InV3O6 [C2/m] by r²SCAN+rVV10 → density ρ 4.32 g/cm³, decomposition energy (negative if stable) 204 meV atom⁻¹, cohesive energy of the solid 5.76 eV/atom, density of states at the Fermi energy 0.25 per eV per atom
ordered SiSe$_{0.25}$S$_{1.75}$ [C2] by HSE06 → calculated direct band gap 2.37 eV, calculated band gap including spin-orbit coupling 2.36 eV
Zr4Mn3Fe3Ni2 [Amm2] by r2SCAN → E$_{f}$ -0.26 eV/atom
CuK$_{15}$N$_{16}$O$_{16}$Si$_{16}$ [P1], non-spin-polarized by r2SCAN → average volume per atom 13.5 Å3/atom
Hg$_{4}$InRb$_{8}$Sn$_{2}$Te$_{16}$V [P$\bar{4}$2m] by r²SCAN+rVV10 → magnetization M 0.00 μ_B/atom
ordered PtSn$_{0.75}$Ge$_{0.25}$ [P6$_{3}$/mmc] by r2SCAN → E$_{f}$ -0.53 eV/atom
OsPtSSnTe$_{2}$ [P2$_{1}$] by r2SCAN → density ρ 10.35 g/cm³, decomposition energy (negative if stable) 110 meV atom⁻¹, cohesive energy of the solid 4.40 eV/atom
copper(II) tetracyanoborate [C2/m] by HSE06 → calculated direct band gap 4.82 eV
rhenium triiodide [P2$_{1}$/m] by r²SCAN+rVV10 → magnetization M 0.00 μ_B/atom
(21$\bar{3}$1) AsLa$_{3}$S$_{3}$ surface [R3c] by r2SCAN (remark: may be polar) → E$_{surf}$ 0.89 J/m²
Al$_{15}$As$_{31}$Ga$_{16}$Si$_{2}$ [R3m] by HSEsol → density ρ 4.51 g/cm³, decomposition energy (negative if stable) 36 meV atom⁻¹
(0001) Ba$_{2}$Ga$_{2}$Ir$_{5}$ surface [R$\bar{3}$m] by r2SCAN → E$_{surf}$ 0.99 J/m²